Calculated properties

hexagonal diamond Si (P63/mmc) (-1% uniaxial strain along [0001]) was studied in GFN1-xTB (tight binding), where its lowest optical phonon at the zone centre (negative if imaginary) equals 87.06 cm⁻¹.
Within SevenNet-l3i5 (machine-learned potential), Ti3Ir2AgGaAl2 (Amm2) is found to have a lowest optical phonon at the zone centre (negative if imaginary) of 54.25 cm⁻¹.
NbK3S4 (I-43m) was studied in PET-OMAD-S (machine-learned potential), where its lowest optical phonon at the zone centre (negative if imaginary) equals 51.46 cm⁻¹.
Within r2SCAN, Y2Ni2CSi2 (C2/m) (at 1.5 GPa) is found to have a lowest optical phonon at the zone centre (negative if imaginary) of 134.2 cm⁻¹.
ZrLiNaSe3 (C2/m) (+0.8% equibiaxial strain in (001)) was studied in PBEsol, where its lowest optical phonon at the zone centre (negative if imaginary) equals 56.92 cm⁻¹.
half-Heusler PtHfGe (+3.6% [001] uniaxial strain) was studied in HSE06, where its lowest optical phonon at the zone centre (negative if imaginary) equals 161.2 cm⁻¹.
Within PET-OMAD-S (machine-learned potential), CuAgPS4 (I-4) (-4.5% (001) biaxial strain, out-of-plane dimension fixed) is found to have a lowest optical phonon at the zone centre (negative if imaginary) of 59.08 cm⁻¹.
Within SG4, AlY2ScO6 (C2/m) is found to have a lowest optical phonon at the zone centre (negative if imaginary) of 39.66 cm⁻¹.
ordered Sc0.5In0.25Al0.25N (P4mm) was studied in PBEsol (remark: doubtful: two programs disagree under PBEsol), where its lowest optical phonon at the zone centre (negative if imaginary) equals -91.06 cm⁻¹.
Within r2SCAN, Sr2KO6I (R-3) (-1.5% equibiaxial strain in (11-20)) is found to have a lowest optical phonon at the zone centre (negative if imaginary) of 84.27 cm⁻¹, a mean electronic relative permittivity of 3.101 and a long-wavelength refractive index (mean over directions) of 1.761.
Within r2SCAN, Sc2Se3 (Immm) is found to have a lowest optical phonon at the zone centre (negative if imaginary) of 77.38 cm⁻¹.
Within r2SCAN, NiHf2 (I4/mcm) is found to have a lowest optical phonon at the zone centre (negative if imaginary) of 92.41 cm⁻¹.
Al2Ru3W (P4/mmm) (+1% equibiaxial strain in (100)) was studied in PBEsol, where its lowest optical phonon at the zone centre (negative if imaginary) equals 106.9 cm⁻¹.
Within r2SCAN, AgVTi2 (P42/mmc) is found to have a lowest optical phonon at the zone centre (negative if imaginary) of 114.4 cm⁻¹.
Sr2TeBr2 (R-3m) (+2.25% uniaxial strain along [0001], other dimensions held) was studied in rVV10, where its lowest optical phonon at the zone centre (negative if imaginary) equals 52.23 cm⁻¹.
Within MACE-MPA-0 (machine-learned potential), La3Y2LuSb3Bi3 (Cm) is found to have a lowest optical phonon at the zone centre (negative if imaginary) of 55.10 cm⁻¹.
Within PET-OMat-S (machine-learned potential), TaSrP2O8 (C2/m) is found to have a lowest optical phonon at the zone centre (negative if imaginary) of 32.59 cm⁻¹.
Within HSE12s, Sn2Al3CuY3 (P-62m) is found to have a lowest optical phonon at the zone centre (negative if imaginary) of 90.66 cm⁻¹.
Within PBEsol, Ti2PbCaO6 (Pmm2) is found to have a lowest optical phonon at the zone centre (negative if imaginary) of 81.03 cm⁻¹.
AgK3Br3I (Cm) was studied in PBEsol, where its lowest optical phonon at the zone centre (negative if imaginary) equals 31.82 cm⁻¹, its mean electronic relative permittivity equals 3.117 and its long-wavelength refractive index (mean over directions) equals 1.766.
Within AM05, chalcopyrite GaAgS2 (+2.4% [110] uniaxial strain) is found to have a lowest optical phonon at the zone centre (negative if imaginary) of 34.70 cm⁻¹.
Within r2SCAN, ordered Sn0.6Ge0.4 (Imm2) (at 1 GPa) is found to have a lowest optical phonon at the zone centre (negative if imaginary) of 37.63 cm⁻¹.
rhombohedral GeTe (-0.5% [1-100] uniaxial strain) was studied in PBEsol, where its lowest optical phonon at the zone centre (negative if imaginary) equals 75.25 cm⁻¹.
Within MEAM (force field), NiV5 (Cmmm) (at 4.5 GPa) is found to have a lowest optical phonon at the zone centre (negative if imaginary) of 123.6 cm⁻¹.